Calculated properties

1. Ge2Bi2Se5, sheet, +0.5% biaxial strain in its plane: TPSS E_vac − E_CBM 5.0 eV
2. Sc2RuCu (space group Fm-3m): vdW-DF3-opt1 bulk modulus B0 130 GPa
3. Pb5CdSeTe5 (space group P3m1): TASK me* 0.17 mₑ
4. RhCu3Al3 (space group R3m): MACE-MPA-0 (machine-learned potential) volume 14 Å3/atom
5. K2AlGaSe4 (space group P1): HSE volume 31 Å3/atom
6. Hf6AlGaP (space group P-6): GGA-PBEsol mean density of states in a window of roughly ±0.2 eV centred on EF 0.734 states/eV per atom
7. C6H16O14 (space group P-1), -1% biaxial strain in the (001) plane: HSE06+D3(BJ) calculated lowest direct band-gap energy E_dir 7.049 eV, hole effective mass (harmonic mean over directions) 1.698 mₑ
8. trigonal Se, +4.5% uniaxial strain along [11-20], other dimensions held: r2SCAN+D3(BJ) wavenumber of the lowest-lying optical phonon at the Brillouin zone centre (negative if imaginary) 98.27 cm⁻¹